- H2InFeSe4 in Pm, no. 6: DFT (r2SCAN) density of states within about 0.4 eV of the Fermi level 0.336 states/eV per atom
- cobalt nickel silicide (Co3NiSi8) in Cmmm, no. 65, +2% (010) biaxial strain: DFT (PBE) density of states within about 0.4 eV of the Fermi level 0.281 states/eV per atom, energy relative to the unstrained cell 6.440 meV/atom, mean in-plane stress, positive in tension 4.035 GPa
- intermetallic Y3Pd4 in R-3, no. 148, ε = +4.5% along [0001], all other strain components zero: DFT (r2SCAN) density of states within about 0.4 eV of the Fermi level 0.501 states/eV per atom, energy relative to the unstrained cell 17.39 meV/atom, uniaxial stress, positive in tension 5.699 GPa
- tungsten molybdenum rhenium sulfide (WMo2ReS8) in P-6m2, no. 187: optB88-vdW density of states within about 0.4 eV of the Fermi level 0.275 states/eV per atom
- PbSi5Ge6 in P3m1, no. 156: AM05 density of states within about 0.4 eV of the Fermi level 0.122 states/eV per atom
- Mo3VS5Se3 in P3m1, no. 156: r2SCAN+rVV10 density of states within about 0.4 eV of the Fermi level 0.093 states/eV per atom, spin polarisation near the Fermi level -37.55 %, largest spin moment on one atom 0.972 μB
- Nb3MoS7Se in P3m1: rev-vdW-DF2 (remark: doubtful) density of states within about 0.4 eV of the Fermi level 0.532 states/eV per atom
- ThMn2 in P63/mmc, spins alternating (11-20) planes: AM05 density of states within about 0.4 eV of the Fermi level 1.542 states/eV per atom, spin polarisation near the Fermi level 1.73 %, largest spin moment on one atom 1.874 μB
- vanadium tantalum carbide (VTaC2) in P2/m, no. 10: LAK density of states within about 0.4 eV of the Fermi level 0.441 states/eV per atom
- lanthanum titanium aluminum oxide (La3TiAl2O9) in P4/mmm, no. 123, -2% strain applied along the [110] axis: DFT (PBE) density of states within about 0.4 eV of the Fermi level 0.191 states/eV per atom, spin polarisation near the Fermi level 27.11 %, largest spin moment on one atom 0.505 μB, energy relative to the unstrained cell 4.103 meV/atom, uniaxial stress, positive in tension -5.618 GPa
- yttrium gadolinium copper oxide (YGdCuO4) in Cmcm, no. 63, in the unit cell of LaGdCuO4: DFT (PBEsol) density of states within about 0.4 eV of the Fermi level 0.124 states/eV per atom, spin polarisation near the Fermi level 5.46 %, largest spin moment on one atom 6.793 μB
- chromium niobium nitride (CrNbN2) in P-6m2, no. 187, AFM, alternating (10-10) planes: DFT (PBE) density of states within about 0.4 eV of the Fermi level 0.530 states/eV per atom, largest spin moment on one atom 1.166 μB